Computed values

rhombohedral Al2CS [R-3m], Va(C)[0], 28-atom cell, from the pure elements by DFT-PBEsol => defect formation energy 1.93 eV
HfTiN [Cmmm], neutral N vacancy (next to 4 Hf and 2 Ti), 24-atom cell, from the pure elements by DFT-PBE => defect formation energy 4.08 eV
hexagonal WTaSe4 [P-6m2], Va(Ta)[0], 24-atom cell, from the pure elements by SevenNet-l3i5 (machine-learned potential) (remark: doubtful: it includes the strain energy of another functional's geometry) => defect formation energy 3.41 eV
tetragonal AuCsCl3 perovskite, O(i)[0], 30-atom cell, from the pure elements by DFT-PBE (remark: doubtful: it includes the strain energy of another functional's geometry) => defect formation energy 1.27 eV
trigonal SnTiSe4 [P-3m1], Va(Sn)[0], 24-atom cell, from the pure elements by PET-OMat-S (machine-learned potential) (remark: doubtful: it includes the strain energy of another functional's geometry) => defect formation energy 3.38 eV
trigonal GaInNAs [P3m1], Ga(As)[0], 36-atom cell, from the pure elements by DFT-PBEsol => defect formation energy 1.37 eV
monoclinic ordered Si0.75Ge0.25O2 [C2], Ge(Si)[0] (site 1 of 2), 24-atom cell, from the pure elements by DFT-PBEsol => defect formation energy 3.47 eV
trigonal SnSi5C6 [P3m1], H(i)[0], 36-atom cell, from the pure elements by MACE-MPA-0 (machine-learned potential) => defect formation energy 0.86 eV
Na3VO4 [I-42m], neutral V-on-Na antisite (site 1 of 2), under +2.4% of biaxial strain in the (001) plane, 32-atom cell, from the pure elements by DFT-r2SCAN (remark: doubtful: it includes the strain energy of another functional's geometry) => defect formation energy 1.93 eV
La2Ti2O7 [Cmc21], neutral O vacancy (site 3 of 7), 44-atom cell, from the pure elements by SevenNet-l3i5 (machine-learned potential) => defect formation energy 5.10 eV
monoclinic C [C2/m], Va(C)[0] (site 2 of 2), 36-atom cell, from the pure elements by DFT (LDA) (remark: doubtful: it includes the strain energy of another functional's geometry) => defect formation energy 8.17 eV
tetragonal Zn4KAs3 [P4/mmm], Zn(As)[0] (8-fold site), 32-atom cell, from the pure elements by PET-OMAD-S (machine-learned potential) => defect formation energy 1.12 eV
orthorhombic ordered Ge0.5Si2.5C [Pmm2], Va(Si)[0] (site 5 of 5), 32-atom cell, from the pure elements by PBE+D3 (remark: doubtful: it includes the strain energy of another functional's geometry) => defect formation energy 2.83 eV
rhombohedral PbLi8O6 [R-3], Li(i)[0], 30-atom cell, from the pure elements by TPSS (remark: doubtful: it includes the strain energy of another functional's geometry) => defect formation energy -0.06 eV
γ-Si3N4 [Fd-3m], Va(N)[0], 28-atom cell, Si-rich by DFT-PBE => defect formation energy 3.21 eV
monoclinic ordered CdSe0.5Te0.5 [P2], Va(Se)[0] (site 2 of 2), 24-atom cell, from the pure elements by DFT-r2SCAN => defect formation energy 3.11 eV
monoclinic HfO2, O(i)[0], 24-atom cell, Hf-rich by PET-MAD-S 1.6 (machine-learned potential) => defect formation energy 7.48 eV
hexagonal Re2C [P63/mmc], Va(Re)[0], 24-atom cell, C-rich by DFT-PBEsol (remark: doubtful: it includes the strain energy of another functional's geometry) => defect formation energy 4.81 eV
Mg2ZnO3 [P-3m1], neutral Mg vacancy (site 1 of 3), 48-atom cell, from the pure elements by r2SCAN+D3(BJ) (remark: doubtful: it includes the strain energy of another functional's geometry) => defect formation energy 9.22 eV
trigonal NbTaVC3 [P3m1], neutral antisite vanadium on the niobium sublattice, 24-atom cell, from the pure elements by DFT (LDA) => defect formation energy 0.40 eV
monoclinic PdTa2S6 [C2/m], Va(S)[0] (site 1 of 3), 27-atom cell, from the pure elements by r2SCAN+rVV10 (remark: doubtful: it includes the strain energy of another functional's geometry) => defect formation energy 2.11 eV
tetragonal ordered Sn0.5Si0.5C [P-4m2], C(Si)[0], 32-atom cell, from the pure elements by DFT-PBE => defect formation energy 4.68 eV
Ge3Si3N8 [Imm2], neutral N vacancy (site 3 of 4), 28-atom cell, from the pure elements by MACE-MPA-0 (machine-learned potential) => defect formation energy 3.99 eV
Li2Ga2SiGe [P-4m2], neutral Si vacancy, 24-atom cell, from the pure elements by MACE-MPA-0 (machine-learned potential) => defect formation energy 0.97 eV